Calculated properties

| Crystal | Symmetry | Case | Method | Result |
|---|---|---|---|---|
| Cu2CdGeSeTe3 | Cm | -1.5% biaxial strain in the (001) plane | MACE-MPA-0 (machine-learned potential) | energy difference ΔE with respect to the unstrained lattice 2.034 meV per atom; mean in-plane stress (negative in compression) -0.765 GPa |
| HfS3 | P21/m | +1.8% shear strain between [100] and [010] | r²SCAN+D3(BJ) | energy difference ΔE with respect to the unstrained lattice 0.778 meV per atom; tangential stress 0.677 GPa |